Simulation summary

Calculations on Hf3SiO (space group Cmcm, no. 63) (constrained to the Ti3SiO lattice) with HISS yield a calculated electronic band gap of 0.00 eV.

With PET-OMat-S (machine-learned potential), we obtain for CGeSi3 (space group Imm2) an incompressibility of 107 GPa.

With r2SCAN+D3(BJ), we obtain for Sn4Ta4TeSe3 (space group I4mm) (-1% biaxial strain in the (001) plane) an a-axis lattice constant of 5.292 Å, a length of lattice vector c of 19.44 Å, a ρ_calc of 9.537 g/cc, a mean distance to the closest neighbouring atom of 2.788 Å, a distance from tantalum to the closest atom in its first coordination shell of 2.710 Å and a longest Ta–neighbour distance in the first coordination sphere of 3.186 Å.

With DFT-r2SCAN, we obtain for orthorhombic antiperovskite Ca3SiO (space group Pnma, no. 62) (ε_[100] = -0.75%, uniaxial) a strain energy per atom of 0.528 meV per atom and a uniaxial stress (tension positive) of -0.970 GPa.

With DFT-PBEsol, we obtain for intermetallic NbW2Pt2Al4 (space group C222, no. 21) (at 2 GPa) a mean atomic volume of 15.2 Å³/atom.

Calculations on V2Sn3Se10 (space group C2/m) with HSEsol yield a calculated electronic band gap of 0.00 eV.

With r2SCAN+rVV10, we obtain for In4NAs3 (space group P3m1, no. 156) (ε_[0001] = +1%, uniaxial) a mean atomic volume of 24.8 Å³/atom.

Calculations on In2B3P4Sb (space group Cm, no. 8) with DFT-r2SCAN yield an average nearest-neighbor distance at the 4-coordinate B site of 2.091 Å.

Calculations on the manganese cobalt oxide MnCoO4 (space group P21, no. 4) with r2SCAN+D3(BJ) (remark: doubtful) yield a mean atomic volume of 10.4 Å³/atom.

With r2SCAN+SOC, we obtain for Rb2Sn3Te5 (space group C2/m) (remark: doubtful: it includes the strain energy of another functional's geometry) an enthalpy of formation of -0.59 eV per atom.

Calculations on CdCoF5 (space group Immm) (spins alternating (001) planes) with DFT-r2SCAN yield a net spin moment of 0.00 μB/atom.

With DFT-r2SCAN, we obtain for intermetallic PtNi3 (space group I4/mmm, no. 139) an incompressibility of 226 GPa.

With HISS, we obtain for TaPd (space group R-3m) a calculated electronic band gap of 0.00 eV.

Calculations on Sn2Pb2SSe3 (space group P3m1, no. 156) with DFT-r2SCAN yield an enthalpy of formation of -0.41 eV per atom.

With PET-MAD-S 1.6 (machine-learned potential), we obtain for intermetallic ZrTa2W8 (space group C2/m, no. 12) an enthalpy of formation of -0.02 eV per atom.

Calculations on the tin sulfide SnS2 (space group R-3m, no. 166) (ε_[1-100] = +2.4%, uniaxial) with SevenNet-0+D3(BJ) (machine-learned potential) yield a strain energy per atom of 3.507 meV per atom and a uniaxial stress (tension positive) of 2.059 GPa.

With DFT-PBEsol, we obtain for intermetallic RuNi3Cu4 (space group Cmm2, no. 35) (+2.25% shear, axes [010] and [100]) a net spin moment of 0.13 μB/atom.

With DFT-r2SCAN, we obtain for W3MoCu2Al10 (space group P4/mmm) (-1% biaxial strain in the (001) plane) (remark: doubtful: the average over energy may be far from the value at the Fermi level itself, and can even change the other way) an average DOS within approximately ±0.4 eV of the Fermi level of 0.123 states/eV per atom.

Calculations on intermetallic CdCu8 (space group I4/mmm, no. 139) with r2SCAN+SOC yield a calculated electronic band gap of 0.00 eV.

With DFT-r2SCAN, we obtain for Ta4Cr2C3 (space group P3m1) an incompressibility of 261 GPa.

With PET-OMAD-S (machine-learned potential), we obtain for B20 PdAl a polycrystalline shear modulus in the Voigt-Reuss-Hill approximation of 66.35 GPa, a Young's modulus (Voigt–Reuss–Hill average) of 173.6 GPa, an elastic constant C11 of 247.6 GPa, an elastic constant C12 of 102.1 GPa, an elastic constant C44 of 62.41 GPa and a Poisson's ratio ν_H in the Hill approximation of 0.308.

With r2SCAN+D3(BJ), we obtain for C4H7I2NS2 (space group Cc, no. 9) (at 2.5 GPa) a longest I–neighbour distance in the first coordination sphere of 3.117 Å and a volume change of -13.04 %.

With DFT-r2SCAN, we obtain for Ag2InSbSe4 (space group Aem2, no. 39) an effective mass of electrons of 0.44 m_0.

With r2SCAN+D3(BJ), we obtain for the mercury bromide HgBr2 (space group Cmc21, no. 36) an effective mass of electrons of 0.40 m_0.

Calculations on the hafnium tantalum fluoride HfTaF6 (space group Fm-3m, no. 225) with WC (remark: doubtful: a missing or small moment may come from starting with too little spin, or none; without LO-TO splitting) yield an ω_max(Γ) of 570 cm-1.

With DFT-PBEsol, we obtain for the indium silicide In2Si7 (space group P-31m, no. 162) a mean atomic volume of 17.5 Å³/atom.

With MS0, we obtain for CuAlSTe (space group Pmm2, no. 25) (remark: doubtful: it includes the strain energy of another functional's geometry) a ΔE vs. I212121 order of 11.31 meV per atom.

Calculations on Bi2S2Se (space group Immm, no. 71) with DFT-PBEsol yield an elastic-constant Debye temperature T_D of 153.1 K.

With DFT-r2SCAN, we obtain for the barium strontium calcium sulfide Ba2SrCaS4 (space group Cmmm, no. 65) a ΔE vs. P2/m order of 41.20 meV per atom.

Calculations on the molybdenum arsenide MoAs2 (space group C2/m, no. 12) (+3.6% equibiaxial strain in (001), other strain components zero) with DFT-HSE06 yield an average DOS within approximately ±0.2 eV of the Fermi level of 0.295 states/eV per atom.

Calculations on InBP2 (space group P3m1) (+0.75% biaxial strain in the (0001) plane) with DFT-PBEsol yield an average DOS within approximately ±0.2 eV of the Fermi level of 0.162 states/eV per atom, a strain energy per atom of 0.935 meV per atom and a mean biaxial stress (tension positive) of 1.232 GPa.

With DFT-r2SCAN, we obtain for Li6PO5I (space group F-43m, no. 216) (+1% biaxial strain parallel to (001)) an effective mass of electrons of 0.54 m_0.